compound & symmetry & system & theory & magnetic moment of Cu [μB] \\
\hline
Co & Fm-3m & solute Cu on the (111) surface, unreconstructed, with the B step (close-packed, with a triangular microfacet), on the vicinal (332) surface with terraces 11.3 Å wide, one Cu per 7.3 Å of step, with Cu in place of a top-layer Co atom at the step's foot & RPBE on rescaled PBEsol geometries & 0.1 \\